First-principles data

According to DFT (PBEsol), Ni2Co2RuSi10 (R-3m) (ε_biax = -2% in the (0001) plane) has a N(E) within ~0.4 eV of EF of 0.243 states/eV per atom, an energy relative to the unstrained structure of 11.93 meV per atom and a mean biaxial stress (tension positive) of -7.366 GPa.